First-principles data

- CaNiGeH (No. 129), (100) surface plane, 3.9 Å film: GGA-PBEsol separation of the film's two opposite outermost atomic planes 3.010 Å, minimum atomic pair distance r_min 2.226 Å
- α-quartz GeO2 (No. 152), (0001) surface plane, 13.3 Å film: GGA-PBEsol separation of the film's two opposite outermost atomic planes 10.79 Å
- tetragonal HfO2, (100) surface plane, 5.4 Å film: GGA-PBE separation of the film's two opposite outermost atomic planes 3.826 Å
- Na3HF2 (No. 12), (100) surface plane, 5.0 Å film: GGA-PBE separation of the film's two opposite outermost atomic planes 3.361 Å, minimum atomic pair distance r_min 2.284 Å
- ZrSiC2 (No. 186), (11-20) surface plane, 8.2 Å film: GGA-PBEsol separation of the film's two opposite outermost atomic planes 6.900 Å
- Ca3H2I4 (No. 139), (100) surface plane, 13.4 Å film: r²SCAN separation of the film's two opposite outermost atomic planes 13.40 Å, minimum atomic pair distance r_min 2.109 Å
- cubic LuH2, (110) surface plane, 10.6 Å film: GGA-PBE separation of the film's two opposite outermost atomic planes 9.101 Å, minimum atomic pair distance r_min 2.057 Å
- α-HGaO2 (No. 62), (010) surface plane, 7.4 Å film: GGA-PBEsol separation of the film's two opposite outermost atomic planes 6.389 Å, minimum atomic pair distance r_min 1.010 Å
- Mg3H2Cl4 (No. 139), (100) surface plane, 14.6 Å film: GGA-PBEsol separation of the film's two opposite outermost atomic planes 14.66 Å, minimum atomic pair distance r_min 1.785 Å
- HInO2 (No. 31), (100) surface plane, 9.9 Å film: GGA-PBEsol separation of the film's two opposite outermost atomic planes 8.557 Å, minimum atomic pair distance r_min 1.061 Å
- SrCdSnH2 (P3m1), (11-20) surface, 9.5 Å film: GGA-PBEsol separation of the film's two opposite outermost atomic planes 8.988 Å, minimum atomic pair distance r_min 1.808 Å
- monoclinic NaOH (No. 11), (010) surface plane, 8.4 Å film: r²SCAN separation of the film's two opposite outermost atomic planes 7.839 Å, minimum atomic pair distance r_min 0.961 Å
- rock salt NaH, (001) surface plane, 16.8 Å film: GGA-PBEsol separation of the film's two opposite outermost atomic planes 14.41 Å, minimum atomic pair distance r_min 2.384 Å
- trigonal Te (No. 154), (10-11) surface plane, 8.4 Å film: GGA-PBE separation of the film's two opposite outermost atomic planes 6.793 Å
- LaH3 (No. 225), (110) surface plane, 9.7 Å film: GGA-PBEsol separation of the film's two opposite outermost atomic planes 8.084 Å, minimum atomic pair distance r_min 2.168 Å
- B2 CsH, (110) surface plane, 13.6 Å film: GGA-PBE separation of the film's two opposite outermost atomic planes 10.90 Å, minimum atomic pair distance r_min 3.202 Å